Relaxed structures from a DFT study of Ni substituting for Al at the coincidence interface of RuAl(110) with Ti-terminated TiN(111)

They can include metastable forms and reference structures, such as a clean host or a free molecule. Learned potentials proposed many of the starting structures, and made any amorphous part.

A periodic cell (Al77N63NiRu78Ti84), relaxed in r2SCAN with the first 68 atoms held:
303
Lattice="-2.9827 8.4365 0 -17.8964 -4.2182 0 0.049 0.2962 22.4024" pbc="T T T"
N -12.57 -0.913 18.349
N -15.535 -0.338 18.343
N -14.607 4.693 18.337
N -14.542 -3.151 18.364
N -17.485 -2.55 18.403
N -9.612 -1.518 18.416
N -18.515 0.248 18.357
N -7.617 0.705 18.439
N -10.617 1.309 18.4
N -13.598 1.882 18.378
N -16.556 2.457 18.387
N -19.497 3.048 18.406
N -8.658 3.514 18.415
N -11.647 4.104 18.364
N -3.623 5.074 18.389
N -6.622 5.694 18.447
N -4.571 7.875 18.431
N -4.587 0.071 18.464
N -2.596 2.283 18.455
N -5.631 2.909 18.454
N -9.627 6.313 18.472
Ti -12.896 -2.577 19.523
Ti -15.791 -1.997 19.533
Ti -11.995 2.434 19.497
Ti -0.883 2.808 19.515
Ti -14.958 3.036 19.514
Ti -12.997 5.222 19.54
Ti -4.922 6.165 19.546
Ti -7.98 -0.923 19.558
Ti -10.929 -0.317 19.562
Ti -13.887 0.222 19.587
Ti -2.849 0.608 19.623
Ti -16.855 0.752 19.596
Ti -5.904 1.201 19.615
Ti -8.972 1.828 19.593
Ti -3.946 3.429 19.582
Ti -17.883 3.623 19.553
Ti -7.011 4.033 19.61
Ti -10.038 4.619 19.611
Ti -1.94 5.539 19.564
Ti -7.95 6.827 19.589
Ti -2.895 8.449 19.572
Ru -15.34 4.634 21.64
Ru -18.453 4.808 21.649
Ru -12.335 0.42 21.672
Ru -9.36 0.365 21.673
Ru -15.378 0.53 21.69
Ru -18.414 0.641 21.697
Ru -0.652 0.641 21.748
Ru -12.19 4.625 21.726
Ru -3.452 4.836 21.716
Ru -6.486 0.363 21.788
Ru -9.165 4.659 21.817
Ru -6.302 4.822 21.774
Al -10.859 -1.746 21.929
Al -13.932 -1.593 21.899
Al -17.003 -1.483 21.92
Ru -3.638 0.549 21.852
Al -13.752 2.548 21.922
Al -10.732 2.527 21.921
Al -16.845 2.63 21.941
Al -7.798 2.546 21.99
Al -4.996 2.647 22.024
Al -2.088 2.718 21.974
Al -19.919 2.755 21.967
Al -10.791 6.669 22.092
Al -4.99 6.977 22.1
Al -7.888 6.814 22.215
Al -16.957 -3.952 1.538
Ru -15.448 -1.88 1.535
Ru -12.424 -1.936 1.527
Al -16.937 0.246 1.507
Al -13.908 0.188 1.492
Al -10.906 0.156 1.512
Ru -15.398 2.308 1.542
Al -16.919 4.434 1.489
Al -13.888 4.38 1.505
Al -2.034 4.483 1.547
Ru -9.428 -1.962 1.602
Ru -18.445 -1.841 1.588
Al -7.954 0.175 1.607
Al -2.048 0.269 1.629
Ru -12.383 2.272 1.556
Ru -9.413 2.278 1.601
Ru -6.463 2.312 1.648
Ru -18.427 2.362 1.562
Ru -3.512 2.356 1.635
Al -10.882 4.366 1.602
Al -4.969 4.453 1.628
Ru -3.51 6.6 1.641
Al -5.016 0.219 1.683
Al -7.902 4.407 1.668
Ru -9.439 6.494 1.735
Ru -6.46 6.568 1.742
Al -13.924 -1.905 3.645
Ru -18.422 0.223 3.648
Ru -15.424 0.207 3.607
Ru -12.418 0.194 3.615
Ru -18.406 4.438 3.634
Ru -15.414 4.417 3.619
Al -16.923 -1.893 3.68
Al -10.935 -1.914 3.683
Ru -9.438 0.194 3.68
Ru -0.516 0.23 3.702
Al -19.897 2.335 3.725
Al -16.918 2.321 3.66
Al -13.917 2.305 3.658
Al -10.922 2.305 3.708
Al -2.013 2.33 3.746
Ru -12.428 4.404 3.667
Ru -9.44 4.415 3.741
Ru -3.49 4.441 3.718
Ru -6.474 0.205 3.757
Ru -3.495 0.224 3.765
Al -7.952 2.314 3.769
Al -4.981 2.325 3.789
Ru -6.456 4.431 3.763
Al -10.952 6.524 3.78
Al -7.955 6.538 3.842
Al -4.967 6.549 3.816
Al -16.923 0.193 5.705
Al -13.929 0.207 5.676
Al -10.928 0.223 5.735
Al -16.907 4.419 5.734
Al -13.933 4.432 5.75
Ru -18.398 -1.926 5.825
Ru -15.411 -1.915 5.76
Ru -12.426 -1.895 5.765
Ru -9.458 -1.883 5.837
Al -7.955 0.225 5.847
Ru -18.399 2.299 5.804
Ru -15.431 2.312 5.76
Ru -12.444 2.332 5.778
Al -19.879 4.413 5.777
Al -10.958 4.441 5.81
Al -1.995 4.408 5.797
Al -4.978 0.213 5.896
Al -1.998 0.199 5.861
Ru -9.455 2.341 5.854
Ru -6.473 2.322 5.91
Ru -3.484 2.301 5.895
Al -7.967 4.439 5.865
Al -4.973 4.424 5.865
Ru -6.464 6.544 5.92
Ru -3.469 6.521 5.875
Ru -9.466 6.557 5.905
Al -13.886 -1.911 7.835
Ru -15.425 0.178 7.773
Ru -12.442 0.249 7.778
Al -13.983 2.339 7.847
Al -16.858 -1.96 7.89
Al -10.944 -1.866 7.907
Ru -18.379 0.144 7.878
Ru -0.468 0.152 7.933
Ru -9.462 0.27 7.913
Al -16.919 2.291 7.892
Al -11.002 2.376 7.912
Ru -18.377 4.39 7.882
Ru -15.422 4.433 7.867
Ru -12.47 4.468 7.91
Al -19.853 2.264 7.971
Al -4.974 2.322 8.04
Al -1.955 2.256 7.986
Al -7.992 2.361 8.009
Ru -6.492 4.448 7.992
Ru -3.46 4.39 7.963
Ru -9.505 4.471 7.968
Al -4.956 6.511 8.006
Al -10.974 6.592 7.997
Al -7.981 6.554 8.022
Ru -6.43 0.242 8.061
Ru -3.503 0.195 8.064
Al -13.947 0.222 9.698
Al -16.843 0.066 9.818
Al -11.041 0.369 9.817
Al -19.749 4.325 9.944
Al -16.837 4.394 9.891
Al -14.033 4.493 9.921
Al -1.842 0.096 10.018
Al -7.992 0.361 10.001
Al -1.916 4.284 9.954
Al -4.991 4.418 9.978
Al -11.116 4.503 9.995
Al -8.093 4.498 10.004
Ru -15.214 -1.947 10.064
Ru -12.362 -1.761 10.124
Ru -15.531 2.219 10.141
Ru -12.672 2.376 10.093
Ru -18.199 -2.029 10.164
Ru -9.488 -1.762 10.235
Ni -4.958 0.185 10.233
Ru -18.384 2.207 10.199
Ru -9.65 2.413 10.185
Ru -3.422 6.4 10.215
Ru -6.477 6.547 10.209
Ru -9.498 6.634 10.218
Ru -3.412 2.223 10.26
Ru -6.488 2.41 10.255
Ti -12.953 -2.582 12.299
Ti -16.007 -1.989 12.293
Ti -7.923 -1.067 12.344
Ti -13.887 0.23 12.324
Ti -5.936 1.183 12.35
Ti -11.798 2.438 12.301
Ti -1.047 2.823 12.341
Ti -14.827 3.023 12.305
Ti -3.947 3.428 12.347
Ti -17.894 3.629 12.332
Ti -12.868 5.228 12.319
Ti -2 5.736 12.349
Ti -4.986 6.306 12.301
Ti -7.95 6.826 12.299
Ti -10.875 -0.455 12.354
Ti -3.062 0.621 12.379
Ti -16.917 0.892 12.367
Ti -8.833 1.831 12.371
Ti -6.875 4.015 12.394
Ti -9.84 4.628 12.408
Ti -3.061 8.466 12.402
N -12.209 0.743 13.44
N -11.237 -2.084 13.474
N -14.269 -1.45 13.451
N -17.268 -0.819 13.483
N -6.279 -0.467 13.546
N -9.238 0.137 13.493
N -1.368 1.168 13.511
N -15.215 1.362 13.467
N -4.315 1.768 13.541
N -18.215 1.982 13.525
N -10.187 2.953 13.545
N -13.178 3.541 13.496
N -2.338 4.01 13.508
N -16.207 4.147 13.459
N -5.28 4.597 13.52
N -19.243 4.773 13.46
N -8.238 5.171 13.529
N -11.219 5.746 13.51
N -7.229 2.364 13.568
N -3.326 6.806 13.554
N -6.307 7.396 13.558
Ti -14.587 -3.134 14.643
Ti -17.566 -2.52 14.687
Ti -9.571 -1.542 14.698
Ti -12.572 -0.93 14.673
Ti -15.572 -0.32 14.668
Ti -18.567 0.302 14.701
Ti -7.609 0.68 14.735
Ti -10.567 1.275 14.688
Ti -13.54 1.863 14.655
Ti -2.645 2.297 14.719
Ti -16.534 2.492 14.677
Ti -19.526 3.115 14.707
Ti -11.565 4.095 14.721
Ti -14.566 4.701 14.672
Ti -3.643 5.133 14.71
Ti -6.62 5.714 14.716
Ti -9.574 6.297 14.725
Ti -4.635 7.93 14.746
Ti -4.644 0.082 14.763
Ti -5.605 2.887 14.753
Ti -8.571 3.505 14.759
N -12.906 -2.605 15.907
N -15.884 -2.004 15.922
N -10.919 -0.39 15.932
N -13.902 0.207 15.909
N -16.881 0.807 15.927
N -11.91 2.415 15.932
N -14.894 3.014 15.914
N -17.874 3.625 15.931
N -12.908 5.236 15.934
N -7.931 -0.989 15.976
N -2.972 0.623 15.99
N -5.949 1.226 16.002
N -8.926 1.821 15.973
N -0.977 2.823 15.954
N -3.965 3.43 15.98
N -6.943 4.042 15.995
N -9.924 4.642 15.977
N -1.972 5.637 15.956
N -4.959 6.249 15.984
N -7.935 6.848 16.001
N -2.966 8.451 15.959
Ti -14.213 -1.465 17.144
Ti -13.266 3.557 17.149
Ti -11.24 -2.057 17.17
Ti -17.205 -0.875 17.168
Ti -6.282 -0.449 17.235
Ti -9.28 0.164 17.213
Ti -12.26 0.759 17.182
Ti -1.291 1.14 17.227
Ti -15.221 1.345 17.189
Ti -18.197 1.922 17.198
Ti -7.271 2.355 17.239
Ti -10.272 2.962 17.189
Ti -2.314 3.94 17.205
Ti -16.231 4.163 17.155
Ti -5.305 4.564 17.233
Ti -19.194 4.759 17.193
Ti -11.267 5.78 17.221
Ti -3.27 6.754 17.212
Ti -6.265 7.377 17.244
Ti -4.268 1.753 17.269
Ti -8.296 5.194 17.257

A periodic cell (Al77N63NiRu78Ti84), relaxed in r2SCAN with the first 68 atoms held:
303
Lattice="-2.9827 8.4365 0 -17.8964 -4.2182 0 0.049 0.2962 22.4024" pbc="T T T"
N -12.57 -0.913 18.349
N -15.535 -0.338 18.343
N -14.607 4.693 18.337
N -14.542 -3.151 18.364
N -17.485 -2.55 18.403
N -9.612 -1.518 18.416
N -18.515 0.248 18.357
N -7.617 0.705 18.439
N -10.617 1.309 18.4
N -13.598 1.882 18.378
N -16.556 2.457 18.387
N -19.497 3.048 18.406
N -8.658 3.514 18.415
N -11.647 4.104 18.364
N -3.623 5.074 18.389
N -6.622 5.694 18.447
N -4.571 7.875 18.431
N -4.587 0.071 18.464
N -2.596 2.283 18.455
N -5.631 2.909 18.454
N -9.627 6.313 18.472
Ti -12.896 -2.577 19.523
Ti -15.791 -1.997 19.533
Ti -11.995 2.434 19.497
Ti -0.883 2.808 19.515
Ti -14.958 3.036 19.514
Ti -12.997 5.222 19.54
Ti -4.922 6.165 19.546
Ti -7.98 -0.923 19.558
Ti -10.929 -0.317 19.562
Ti -13.887 0.222 19.587
Ti -2.849 0.608 19.623
Ti -16.855 0.752 19.596
Ti -5.904 1.201 19.615
Ti -8.972 1.828 19.593
Ti -3.946 3.429 19.582
Ti -17.883 3.623 19.553
Ti -7.011 4.033 19.61
Ti -10.038 4.619 19.611
Ti -1.94 5.539 19.564
Ti -7.95 6.827 19.589
Ti -2.895 8.449 19.572
Ru -15.34 4.634 21.64
Ru -18.453 4.808 21.649
Ru -12.335 0.42 21.672
Ru -9.36 0.365 21.673
Ru -15.378 0.53 21.69
Ru -18.414 0.641 21.697
Ru -0.652 0.641 21.748
Ru -12.19 4.625 21.726
Ru -3.452 4.836 21.716
Ru -6.486 0.363 21.788
Ru -9.165 4.659 21.817
Ru -6.302 4.822 21.774
Al -10.859 -1.746 21.929
Al -13.932 -1.593 21.899
Al -17.003 -1.483 21.92
Ru -3.638 0.549 21.852
Al -13.752 2.548 21.922
Al -10.732 2.527 21.921
Al -16.845 2.63 21.941
Al -7.798 2.546 21.99
Al -4.996 2.647 22.024
Al -2.088 2.718 21.974
Al -19.919 2.755 21.967
Al -10.791 6.669 22.092
Al -4.99 6.977 22.1
Al -7.888 6.814 22.215
Al -16.955 -3.948 1.537
Ru -15.448 -1.876 1.534
Ru -12.424 -1.931 1.526
Al -16.938 0.249 1.509
Al -13.911 0.191 1.493
Al -10.908 0.16 1.51
Ru -15.4 2.313 1.543
Al -16.918 4.439 1.49
Al -13.892 4.384 1.507
Al -2.031 4.487 1.546
Ru -9.43 -1.958 1.603
Ru -18.445 -1.838 1.588
Al -7.956 0.178 1.603
Al -2.044 0.272 1.627
Ru -12.386 2.276 1.557
Ru -9.415 2.283 1.601
Ru -6.463 2.316 1.647
Ru -18.426 2.367 1.563
Ru -3.511 2.358 1.635
Al -10.887 4.369 1.602
Al -4.966 4.456 1.626
Ru -3.508 6.603 1.64
Al -5.014 0.222 1.681
Al -7.902 4.409 1.666
Ru -9.44 6.498 1.737
Ru -6.46 6.57 1.742
Al -13.923 -1.897 3.644
Ru -15.426 0.212 3.609
Ru -12.421 0.203 3.615
Ru -18.404 4.444 3.637
Ru -15.419 4.424 3.625
Al -16.923 -1.885 3.681
Al -10.94 -1.908 3.685
Ru -18.422 0.23 3.652
Ru -9.443 0.2 3.676
Ru -6.475 0.21 3.75
Ru -0.51 0.237 3.701
Al -19.895 2.342 3.728
Al -16.92 2.326 3.665
Al -13.921 2.313 3.66
Al -10.926 2.313 3.708
Al -2.01 2.338 3.746
Ru -12.433 4.412 3.669
Ru -9.442 4.42 3.736
Ru -3.487 4.454 3.716
Ru -3.489 0.229 3.762
Al -7.953 2.319 3.765
Al -4.978 2.331 3.783
Ru -6.454 4.438 3.757
Al -10.956 6.53 3.782
Al -7.954 6.544 3.842
Al -4.963 6.558 3.816
Al -16.926 0.205 5.708
Al -13.933 0.218 5.674
Al -10.934 0.232 5.733
Al -16.918 4.429 5.75
Ru -18.394 -1.918 5.828
Ru -15.409 -1.908 5.758
Ru -12.432 -1.884 5.769
Ru -9.464 -1.874 5.84
Al -7.966 0.234 5.832
Ru -18.404 2.314 5.815
Ru -15.434 2.326 5.766
Ru -12.448 2.344 5.78
Ru -9.458 2.35 5.849
Al -19.878 4.426 5.784
Al -13.939 4.444 5.757
Al -1.992 4.417 5.801
Al -10.965 4.45 5.81
Al -4.977 0.222 5.874
Al -1.97 0.208 5.858
Ru -6.471 2.338 5.896
Ru -3.481 2.315 5.889
Al -7.969 4.448 5.857
Al -4.963 4.435 5.859
Ru -6.459 6.547 5.916
Ru -3.465 6.541 5.882
Ru -9.467 6.56 5.901
Al -13.902 -1.898 7.832
Ru -15.425 0.205 7.772
Ru -12.451 0.267 7.775
Al -16.847 -1.927 7.879
Al -10.954 -1.852 7.914
Ru -18.374 0.161 7.887
Ru -9.478 0.283 7.91
Al -16.93 2.317 7.891
Al -13.988 2.363 7.853
Al -11.005 2.394 7.914
Ru -18.42 4.405 7.919
Ru -15.441 4.451 7.875
Ru -12.479 4.482 7.918
Ru -3.444 0.196 7.987
Ru -0.396 0.168 8.005
Ru -6.477 0.254 7.99
Al -19.855 2.272 7.986
Al -4.967 2.318 8.029
Al -1.944 2.268 7.978
Al -7.996 2.377 8.008
Ru -3.461 4.393 7.967
Ru -9.503 4.485 7.959
Ru -6.484 4.451 7.973
Al -4.933 6.52 8.015
Al -10.981 6.601 8.005
Al -7.977 6.57 8.023
Al -13.956 0.25 9.697
Al -16.833 0.063 9.824
Al -11.055 0.384 9.821
Al -16.88 4.398 9.897
Al -14.054 4.512 9.928
Ru -15.24 -1.953 10.044
Al -1.841 0.09 10.014
Al -4.916 0.207 10.018
Al -8 0.359 9.984
Al -1.907 4.286 9.954
Al -4.997 4.416 9.979
Al -11.108 4.527 9.995
Al -8.085 4.502 9.993
Ru -18.18 -2.041 10.14
Ru -12.394 -1.741 10.121
Ru -15.549 2.236 10.141
Ru -12.677 2.4 10.098
Ru -9.504 -1.748 10.241
Ru -18.386 2.202 10.171
Ru -9.649 2.426 10.186
Ni -19.737 4.316 10.161
Ru -3.388 6.41 10.229
Ru -6.454 6.517 10.222
Ru -9.502 6.633 10.244
Ru -3.376 2.242 10.265
Ru -6.498 2.412 10.273
Ti -12.951 -2.587 12.293
Ti -16.019 -2.004 12.272
Ti -13.89 0.223 12.319
Ti -11.799 2.435 12.303
Ti -1.039 2.815 12.317
Ti -14.831 3.023 12.305
Ti -17.92 3.63 12.323
Ti -12.865 5.224 12.32
Ti -2.001 5.73 12.341
Ti -4.976 6.303 12.313
Ti -7.948 6.832 12.328
Ti -3.034 8.466 12.349
Ti -7.924 -1.066 12.352
Ti -10.874 -0.459 12.353
Ti -3.056 0.612 12.386
Ti -16.92 0.894 12.364
Ti -5.956 1.194 12.391
Ti -8.839 1.832 12.374
Ti -3.951 3.428 12.361
Ti -6.876 4.019 12.402
Ti -9.841 4.621 12.417
N -14.273 -1.458 13.44
N -12.213 0.74 13.438
N -11.238 -2.088 13.471
N -17.265 -0.82 13.473
N -9.242 0.135 13.497
N -1.363 1.167 13.502
N -15.218 1.359 13.463
N -4.31 1.767 13.548
N -18.217 1.98 13.519
N -10.189 2.951 13.549
N -13.18 3.538 13.497
N -2.336 4.004 13.502
N -16.218 4.143 13.451
N -5.277 4.597 13.525
N -19.246 4.772 13.472
N -8.237 5.173 13.536
N -11.22 5.745 13.513
N -6.282 -0.471 13.565
N -7.229 2.361 13.576
N -3.319 6.811 13.551
N -6.298 7.391 13.569
Ti -14.581 -3.134 14.644
Ti -17.568 -2.52 14.679
Ti -9.574 -1.546 14.699
Ti -12.576 -0.933 14.667
Ti -15.574 -0.324 14.663
Ti -18.569 0.299 14.693
Ti -7.613 0.675 14.742
Ti -10.57 1.273 14.689
Ti -13.544 1.859 14.653
Ti -2.639 2.299 14.715
Ti -16.537 2.49 14.675
Ti -19.527 3.11 14.701
Ti -11.566 4.091 14.723
Ti -14.568 4.698 14.671
Ti -3.639 5.128 14.716
Ti -6.611 5.711 14.723
Ti -9.576 6.295 14.731
Ti -4.625 7.93 14.739
Ti -4.639 0.084 14.771
Ti -5.604 2.892 14.758
Ti -8.571 3.498 14.765
N -12.907 -2.607 15.906
N -15.885 -2.006 15.918
N -10.922 -0.392 15.932
N -13.903 0.205 15.906
N -16.881 0.805 15.923
N -11.913 2.413 15.932
N -14.896 3.012 15.913
N -17.875 3.624 15.929
N -12.91 5.234 15.934
N -7.934 -0.991 15.979
N -2.967 0.623 15.99
N -5.947 1.224 16.006
N -8.928 1.82 15.977
N -0.976 2.822 15.951
N -3.962 3.43 15.981
N -6.942 4.042 15.998
N -9.925 4.641 15.98
N -1.97 5.636 15.954
N -4.954 6.25 15.984
N -7.934 6.848 16.004
N -2.963 8.451 15.957
Ti -14.213 -1.466 17.143
Ti -13.266 3.557 17.147
Ti -11.243 -2.058 17.168
Ti -17.205 -0.876 17.166
Ti -6.282 -0.45 17.24
Ti -9.281 0.164 17.214
Ti -12.26 0.758 17.181
Ti -1.291 1.139 17.226
Ti -15.222 1.344 17.187
Ti -18.197 1.921 17.196
Ti -7.27 2.356 17.24
Ti -10.272 2.962 17.19
Ti -2.311 3.941 17.205
Ti -16.232 4.161 17.155
Ti -5.303 4.565 17.236
Ti -19.195 4.759 17.19
Ti -11.268 5.78 17.223
Ti -3.27 6.754 17.211
Ti -6.264 7.377 17.246
Ti -4.266 1.755 17.27
Ti -8.296 5.193 17.258

A periodic cell (Al77N63NiRu78Ti84), relaxed in r2SCAN with the first 68 atoms held:
303
Lattice="-2.9827 8.4365 0 -17.8964 -4.2182 0 0.049 0.2962 22.4024" pbc="T T T"
N -12.57 -0.913 18.349
N -15.535 -0.338 18.343
N -14.607 4.693 18.337
N -14.542 -3.151 18.364
N -17.485 -2.55 18.403
N -9.612 -1.518 18.416
N -18.515 0.248 18.357
N -7.617 0.705 18.439
N -10.617 1.309 18.4
N -13.598 1.882 18.378
N -16.556 2.457 18.387
N -19.497 3.048 18.406
N -8.658 3.514 18.415
N -11.647 4.104 18.364
N -3.623 5.074 18.389
N -6.622 5.694 18.447
N -4.571 7.875 18.431
N -4.587 0.071 18.464
N -2.596 2.283 18.455
N -5.631 2.909 18.454
N -9.627 6.313 18.472
Ti -12.896 -2.577 19.523
Ti -15.791 -1.997 19.533
Ti -11.995 2.434 19.497
Ti -0.883 2.808 19.515
Ti -14.958 3.036 19.514
Ti -12.997 5.222 19.54
Ti -4.922 6.165 19.546
Ti -7.98 -0.923 19.558
Ti -10.929 -0.317 19.562
Ti -13.887 0.222 19.587
Ti -2.849 0.608 19.623
Ti -16.855 0.752 19.596
Ti -5.904 1.201 19.615
Ti -8.972 1.828 19.593
Ti -3.946 3.429 19.582
Ti -17.883 3.623 19.553
Ti -7.011 4.033 19.61
Ti -10.038 4.619 19.611
Ti -1.94 5.539 19.564
Ti -7.95 6.827 19.589
Ti -2.895 8.449 19.572
Ru -15.34 4.634 21.64
Ru -18.453 4.808 21.649
Ru -12.335 0.42 21.672
Ru -9.36 0.365 21.673
Ru -15.378 0.53 21.69
Ru -18.414 0.641 21.697
Ru -0.652 0.641 21.748
Ru -12.19 4.625 21.726
Ru -3.452 4.836 21.716
Ru -6.486 0.363 21.788
Ru -9.165 4.659 21.817
Ru -6.302 4.822 21.774
Al -10.859 -1.746 21.929
Al -13.932 -1.593 21.899
Al -17.003 -1.483 21.92
Ru -3.638 0.549 21.852
Al -13.752 2.548 21.922
Al -10.732 2.527 21.921
Al -16.845 2.63 21.941
Al -7.798 2.546 21.99
Al -4.996 2.647 22.024
Al -2.088 2.718 21.974
Al -19.919 2.755 21.967
Al -10.791 6.669 22.092
Al -4.99 6.977 22.1
Al -7.888 6.814 22.215
Al -16.956 -3.948 1.536
Ru -15.447 -1.875 1.535
Ru -12.422 -1.93 1.527
Al -13.908 0.191 1.492
Al -10.905 0.161 1.51
Al -16.937 0.25 1.509
Ru -15.397 2.313 1.542
Al -16.917 4.44 1.489
Al -13.886 4.385 1.505
Al -2.034 4.488 1.548
Ru -9.426 -1.957 1.603
Ru -18.444 -1.835 1.588
Al -7.953 0.179 1.605
Al -2.046 0.273 1.628
Ru -12.383 2.277 1.556
Ru -9.412 2.283 1.601
Ru -6.461 2.316 1.648
Ru -18.426 2.367 1.56
Ru -3.51 2.36 1.636
Al -10.881 4.37 1.603
Al -4.967 4.457 1.628
Ru -3.509 6.604 1.639
Al -5.013 0.222 1.684
Al -7.899 4.41 1.669
Ru -9.438 6.498 1.737
Ru -6.46 6.57 1.742
Al -13.921 -1.895 3.645
Ru -15.422 0.217 3.607
Ru -12.416 0.204 3.615
Ru -18.403 4.448 3.634
Ru -15.411 4.427 3.619
Al -16.922 -1.882 3.681
Al -10.933 -1.905 3.684
Ru -18.423 0.233 3.651
Ru -9.438 0.203 3.678
Ru -0.51 0.237 3.699
Al -19.895 2.344 3.723
Al -16.917 2.33 3.659
Al -13.915 2.315 3.658
Al -10.92 2.315 3.708
Al -2.01 2.339 3.747
Ru -12.425 4.414 3.667
Ru -9.434 4.423 3.742
Ru -3.489 4.454 3.72
Ru -6.473 0.217 3.756
Ru -3.491 0.233 3.765
Al -7.947 2.323 3.768
Al -4.977 2.334 3.789
Ru -6.452 4.441 3.764
Al -10.949 6.533 3.784
Al -7.953 6.548 3.844
Al -4.965 6.56 3.815
Al -16.921 0.208 5.707
Al -13.926 0.222 5.676
Al -10.926 0.236 5.735
Al -16.903 4.434 5.732
Ru -18.393 -1.907 5.826
Ru -15.407 -1.901 5.758
Ru -12.423 -1.881 5.765
Ru -9.456 -1.87 5.839
Al -7.959 0.239 5.836
Al -1.984 0.215 5.844
Ru -18.398 2.312 5.803
Ru -15.428 2.327 5.759
Ru -12.44 2.346 5.779
Al -19.876 4.428 5.775
Al -13.928 4.446 5.751
Al -2.002 4.424 5.81
Al -10.955 4.455 5.811
Al -4.972 0.228 5.88
Ru -6.468 2.35 5.911
Ru -3.479 2.328 5.896
Ru -9.449 2.356 5.852
Al -4.966 4.438 5.881
Al -7.953 4.454 5.878
Ru -6.459 6.544 5.921
Ru -3.465 6.531 5.875
Ru -9.46 6.565 5.906
Al -13.883 -1.892 7.834
Ru -15.424 0.199 7.773
Ru -12.441 0.268 7.778
Al -13.98 2.358 7.848
Al -16.853 -1.937 7.888
Al -10.941 -1.848 7.912
Ru -18.386 0.166 7.878
Ru -0.454 0.173 7.935
Ru -9.466 0.289 7.914
Al -16.918 2.31 7.888
Al -10.997 2.395 7.913
Ru -18.371 4.409 7.877
Ru -15.419 4.451 7.867
Ru -12.464 4.483 7.914
Ru -3.449 0.197 8.001
Ru -6.474 0.256 7.998
Al -19.855 2.28 7.962
Al -4.953 2.32 8.041
Al -1.953 2.288 7.982
Al -7.987 2.385 8.014
Ru -6.438 4.445 8.05
Ru -3.505 4.408 8.031
Ru -9.488 4.486 7.963
Al -4.944 6.521 8.01
Al -10.975 6.603 8.005
Al -7.968 6.564 8.021
Al -13.945 0.251 9.698
Al -16.847 0.089 9.811
Al -11.042 0.388 9.822
Al -19.735 4.363 9.941
Al -16.838 4.418 9.89
Al -14.036 4.513 9.923
Al -1.839 0.107 10.007
Al -4.92 0.213 10.024
Al -7.988 0.374 9.993
Al -1.913 4.299 9.966
Al -11.101 4.53 9.995
Al -8.087 4.503 10.012
Ru -15.211 -1.917 10.06
Ru -12.365 -1.74 10.127
Ru -15.537 2.24 10.137
Ru -12.668 2.4 10.097
Ru -18.195 -2.009 10.161
Ru -9.488 -1.743 10.241
Ru -18.389 2.234 10.194
Ru -9.646 2.429 10.186
Ni -4.961 4.458 10.179
Ru -3.418 6.418 10.191
Ru -6.442 6.501 10.207
Ru -9.498 6.638 10.237
Ru -3.381 2.253 10.253
Ru -6.448 2.441 10.268
Ti -12.951 -2.583 12.299
Ti -16.008 -1.992 12.29
Ti -13.888 0.227 12.324
Ti -11.798 2.436 12.304
Ti -1.054 2.823 12.342
Ti -14.826 3.022 12.303
Ti -3.976 3.438 12.316
Ti -17.891 3.625 12.329
Ti -12.864 5.226 12.32
Ti -2.003 5.731 12.347
Ti -4.973 6.276 12.292
Ti -7.939 6.826 12.308
Ti -7.923 -1.067 12.351
Ti -10.875 -0.459 12.356
Ti -3.071 0.614 12.373
Ti -16.919 0.887 12.365
Ti -5.973 1.189 12.377
Ti -8.843 1.83 12.374
Ti -6.865 4.018 12.389
Ti -9.838 4.62 12.419
Ti -3.06 8.459 12.391
N -12.211 0.741 13.441
N -11.237 -2.087 13.475
N -14.269 -1.453 13.45
N -17.27 -0.823 13.482
N -9.242 0.134 13.498
N -1.374 1.164 13.504
N -15.217 1.359 13.464
N -4.319 1.768 13.535
N -18.216 1.979 13.52
N -10.188 2.951 13.549
N -13.178 3.539 13.497
N -2.35 4.003 13.5
N -16.207 4.145 13.459
N -5.281 4.588 13.536
N -19.243 4.769 13.456
N -8.232 5.168 13.532
N -11.218 5.744 13.513
N -3.325 6.803 13.548
N -6.285 -0.475 13.56
N -7.23 2.361 13.569
N -6.301 7.386 13.558
Ti -14.589 -3.136 14.641
Ti -17.568 -2.525 14.683
Ti -9.572 -1.547 14.699
Ti -12.573 -0.932 14.673
Ti -15.574 -0.323 14.666
Ti -18.571 0.299 14.697
Ti -7.615 0.674 14.744
Ti -10.569 1.274 14.69
Ti -13.542 1.861 14.655
Ti -2.646 2.295 14.717
Ti -16.535 2.489 14.675
Ti -19.527 3.112 14.703
Ti -11.564 4.092 14.723
Ti -14.567 4.699 14.673
Ti -3.641 5.127 14.708
Ti -6.617 5.713 14.723
Ti -9.572 6.294 14.728
Ti -4.634 7.924 14.736
Ti -4.644 0.081 14.761
Ti -5.604 2.885 14.753
Ti -8.57 3.495 14.765
N -12.907 -2.607 15.906
N -15.886 -2.006 15.92
N -10.921 -0.392 15.934
N -13.903 0.206 15.908
N -16.882 0.805 15.925
N -11.912 2.413 15.933
N -14.895 3.012 15.914
N -17.875 3.623 15.93
N -12.909 5.234 15.935
N -7.932 -0.992 15.978
N -2.973 0.621 15.986
N -5.947 1.222 16.004
N -8.927 1.819 15.976
N -0.98 2.82 15.951
N -3.964 3.428 15.979
N -6.941 4.041 15.996
N -9.923 4.641 15.979
N -1.972 5.635 15.955
N -4.956 6.247 15.983
N -7.934 6.847 16.002
N -2.967 8.449 15.956
Ti -14.214 -1.466 17.144
Ti -13.266 3.557 17.148
Ti -11.241 -2.058 17.171
Ti -17.207 -0.877 17.165
Ti -6.28 -0.451 17.237
Ti -9.281 0.165 17.213
Ti -12.261 0.759 17.183
Ti -1.292 1.139 17.224
Ti -15.222 1.344 17.189
Ti -18.197 1.921 17.198
Ti -7.27 2.355 17.24
Ti -10.272 2.961 17.188
Ti -2.314 3.94 17.206
Ti -16.231 4.162 17.155
Ti -5.304 4.564 17.234
Ti -19.195 4.758 17.192
Ti -11.268 5.78 17.223
Ti -3.27 6.754 17.211
Ti -6.265 7.378 17.243
Ti -4.268 1.753 17.27
Ti -8.296 5.193 17.259
